Simulation summary

formula	symmetry	system	functional	remark	result
CuAlSnSe4	I-4	-	r²SCAN+rVV10	-	rms atomic displacement of copper per Cartesian direction at 0 K 0.054 Å; rms atomic displacement of aluminum per Cartesian direction at 0 K 0.053 Å; rms atomic displacement of tin per Cartesian direction at 0 K 0.039 Å; rms atomic displacement of selenium per Cartesian direction at 0 K 0.044 Å
CuSi2P3	Imm2	holes	r²SCAN + SOC	The undoped crystal's own electrons and holes change the coefficient by 10 μV/K or more up to 10²⁰ per cm³ at 300 K, up to 10²⁰ at 600 K and up to 10²⁰ at 900 K, and the second set's often at heavier doping and lower temperature too. Those values, of which some even have their sign reversed, hang on the overlap, and on giving electrons and holes the same relaxation time. r2SCAN can close a real gap. HSE06 gives these bands a gap of 0.27 eV	max. power factor/τ (T = 300 K) 6.8 ×10¹⁰ W/(m K² s); max. power factor/τ (T = 600 K) 13 ×10¹⁰ W/(m K² s); max. power factor/τ (T = 900 K) 16 ×10¹⁰ W/(m K² s)
Lu2SiO5	P21/c	-	DFT-r2SCAN	-	percent change in lattice parameter a per 1% change in volume 0.42; axial strain ε_b (%) at a volume strain of 1% -0.04; percent change in lattice parameter c per 1% change in volume 0.42
akimotoite (magnesium metasilicate)	R3̄	at a temperature of 600 K	DFT-r2SCAN	-	frequency below which phonons contribute 50% of κ_L 156 cm^-1; frequency below which phonons contribute 90% of κ_L 418 cm^-1